monoclinic Ga<sub>2</sub>NAs (space group #8), neutral missing Ga atom (next to 2 N), pure-element reservoirs, 32-atom supercell; r²SCAN; formation energy E<sub>f</sub> 1.5 eV
hexagonal NbCu<sub>2</sub> (space group #194), neutral missing Cu atom (site 2 of 2), copper-rich, 36 atoms/cell; HSE (remark: doubtful: it includes the strain energy of another functional's geometry); formation energy E<sub>f</sub> 1.5 eV
hcp rhodium (space group #194), neutral Rh self-interstitial, pure-element reservoirs, 36-atom supercell; BEEF-vdW (remark: doubtful: it includes the strain energy of another functional's geometry); formation energy E<sub>f</sub> 9.0 eV
InGa6AlSb8 (space group P1), neutral Ga vacancy (site 1 of 6), 32-atom cell, from the pure elements; r²SCAN+rVV10 (remark: doubtful: it includes the strain energy of another functional's geometry); formation energy E<sub>f</sub> 2.3 eV
trigonal NbW<sub>2</sub> (space group #164), neutral missing W atom (next to 3 Nb and 5 W), niobium-rich, 36 atoms/cell; SevenNet-l3i5 (machine-learned potential); formation energy E<sub>f</sub> 2.8 eV
monoclinic Cd<sub>8</sub>Se<sub>3</sub>Te<sub>5</sub> (space group #8), neutral missing Te atom (site 1 of 3), pure-element reservoirs, 32-atom supercell; PET-OMat-S (machine-learned potential); formation energy E<sub>f</sub> 2.3 eV
cubic Y<sub>2</sub>RuNi (space group #225), neutral missing Ni atom, pure-element reservoirs, 32-atom supercell; GGA-PBEsol; formation energy E<sub>f</sub> 0.7 eV
monoclinic Zr<sub>4</sub>ZnO<sub>2</sub> (space group #11), neutral Zn self-interstitial, pure-element reservoirs, 28-atom supercell; DFT-LDA (remark: doubtful: it includes the strain energy of another functional's geometry); formation energy E<sub>f</sub> 2.9 eV
trigonal Ga<sub>4</sub>Al<sub>2</sub>P<sub>3</sub>Sb<sub>3</sub> (space group #156), neutral missing Al atom (next to 3 P and 1 Sb), pure-element reservoirs, 36-atom supercell; MACE-MPA-0 (machine-learned potential); formation energy E<sub>f</sub> 2.3 eV
rhombohedral Ca<sub>5</sub>Y<sub>3</sub>S<sub>8</sub> (space group #166), neutral missing Ca atom (site 2 of 3), pure-element reservoirs, 32-atom supercell; DFT-LDA (remark: doubtful: it includes the strain energy of another functional's geometry); formation energy E<sub>f</sub> 2.7 eV
tetragonal Y<sub>2</sub>Ir<sub>4</sub>GeSi<sub>3</sub> (space group #115), neutral Si self-interstitial, pure-element reservoirs, 30-atom supercell; r²SCAN+SOC; formation energy E<sub>f</sub> 2.3 eV
rhombohedral FrRb<sub>2</sub>Ag<sub>3</sub>Sb<sub>2</sub> (space group #166), neutral Sb-on-Ag antisite, pure-element reservoirs, 32-atom supercell; rVV10 (remark: doubtful: it includes the strain energy of another functional's geometry); formation energy E<sub>f</sub> 0.8 eV
Ca2OsInO6 (space group P21/c), neutral O vacancy (next to 1 Ca, 1 In and 1 Os), 40-atom cell, from the pure elements; r²SCAN+rVV10 (remark: not the ground state); formation energy E<sub>f</sub> 4.8 eV
tetragonal Y<sub>2</sub>AgGa<sub>9</sub> (space group #123), neutral missing Ga atom (site 2 of 4), pure-element reservoirs, 24-atom supercell; r²SCAN+rVV10+SOC (remark: doubtful: it includes the strain energy of another functional's geometry); formation energy E<sub>f</sub> 1.1 eV
trigonal TaCr<sub>3</sub>Al<sub>2</sub>C<sub>2</sub> (space group #156), neutral O interstitial, pure-element reservoirs, 32-atom supercell; r²SCAN+rVV10; formation energy E<sub>f</sub> -2.4 eV
monoclinic KMgAuSe<sub>2</sub> (space group #13), neutral Mg-on-Au antisite, pure-element reservoirs, 30-atom supercell; r²SCAN+D3(BJ) (remark: doubtful); formation energy E<sub>f</sub> -0.6 eV
tetragonal La<sub>2</sub>Pd<sub>5</sub>Ge<sub>2</sub> (space group #123), neutral missing Pd atom (12-fold site), pure-element reservoirs, 36-atom supercell; r²SCAN; formation energy E<sub>f</sub> 1.1 eV
Na2NiFeF7 (space group Imma), neutral Kr interstitial, 44-atom cell, from the pure elements; HSE (remark: not the ground state; doubtful: it includes the strain energy of another functional's geometry); formation energy E<sub>f</sub> 2.6 eV
rhombohedral Mg<sub>2</sub>GaAl<sub>3</sub>O<sub>8</sub> (space group #160), neutral missing Mg atom (6-fold site), pure-element reservoirs, 56-atom supercell; N12 (remark: doubtful: it includes the strain energy of another functional's geometry); formation energy E<sub>f</sub> 8.7 eV
trigonal Ba<sub>3</sub>HfTi<sub>2</sub>O<sub>9</sub> (space group #164), neutral missing Ba atom (site 2 of 2), pure-element reservoirs, 30-atom supercell; SCAN+rVV10 (remark: doubtful: it includes the strain energy of another functional's geometry); formation energy E<sub>f</sub> 10.0 eV
NaCl-type cerium monoxide, neutral H interstitial, cerium-rich, 32 atoms/cell; GGA-PBEsol; formation energy E<sub>f</sub> 0.4 eV
VWIr2 (space group P4/mmm), neutral Ir vacancy, 32-atom cell, from the pure elements; r²SCAN; formation energy E<sub>f</sub> 3.6 eV
monoclinic HCrO<sub>2</sub> (space group #9), neutral H self-interstitial, pure-element reservoirs, 32-atom supercell; r²SCAN+rVV10 (remark: doubtful: the cell isn't fully relaxed); formation energy E<sub>f</sub> 2.3 eV
hexagonal Ti<sub>5</sub>Co<sub>3</sub> (space group #193), neutral missing Co atom, titanium-rich, 32 atoms/cell; r²SCAN; formation energy E<sub>f</sub> 1.1 eV
Pt3GaO8 (space group R-3m), neutral Ga-on-Pt antisite, 24-atom cell, from the pure elements; r²SCAN+rVV10+SOC; formation energy E<sub>f</sub> -2.3 eV
cubic NbCoNiAl (space group #216), neutral Al-on-Ni antisite, pure-element reservoirs, 32-atom supercell; GGA-PBEsol; formation energy E<sub>f</sub> 0.6 eV
HfZrSSe3 (space group P2/m), neutral Hf interstitial, 24-atom cell, from the pure elements; r²SCAN+rVV10 (remark: doubtful); formation energy E<sub>f</sub> -1.5 eV
tetragonal ScZr<sub>12</sub>Al<sub>3</sub> (space group #123), neutral missing Zr atom (site 1 of 5), pure-element reservoirs, 32-atom supercell; HSE (remark: doubtful: it includes the strain energy of another functional's geometry); formation energy E<sub>f</sub> 2.4 eV
trigonal InGaF<sub>6</sub> (space group #163), neutral missing F atom, pure-element reservoirs, 48-atom supercell; SevenNet-0 (machine-learned potential); formation energy E<sub>f</sub> 2.9 eV
orthorhombic WMo<sub>3</sub>S<sub>4</sub>Te<sub>4</sub> (space group #25), neutral Mo-on-Te antisite (next to 3 Mo), pure-element reservoirs, 24-atom supercell; rVV10; formation energy E<sub>f</sub> 4.2 eV
orthorhombic TiPtSi (space group #62), neutral missing Pt atom, pure-element reservoirs, 24-atom supercell; rMS-RPBEl (remark: doubtful: it includes the strain energy of another functional's geometry); formation energy E<sub>f</sub> 3.1 eV
orthorhombic YbCuPbSe<sub>3</sub> (space group #63), neutral H interstitial, pure-element reservoirs, 36-atom supercell; r²SCAN (remark: doubtful); formation energy E<sub>f</sub> 0.4 eV